DFT results

crystal & space group & functional & mean distance between the Ba site and its first-shell neighbors [Å] \\
\hline
As$_4$Ba$_4$CdZn & Cm, #8 & PBEsol & 3.316 \\
AsBa$_4$Bi$_2$SbZn$_2$ & Cm, #8 & r2SCAN & 3.737 \\